Computed values

InGaZnO$_{4}$ in a low-density amorphous state at 4.75 g/cm³, In atom (bonded to 5 O and 1 H; to 6 O without the defect; 1.88 Å from the defect) at an O vacancy holding two H (charge 0; as two H on metals; the missing O was bonded to 1 In and 3 Zn; nearest metals Zn at 1.9 Å, In at 2.0 Å, Zn at 2.1 Å, Zn at 2.9 Å and Zn at 3.1 Å) / HSE06 on r2SCAN geometries (remark: such values missed their lab check, which had only other elements; a learned potential made the glass) / quadrupole coupling C_Q of ¹¹⁵In -154 MHz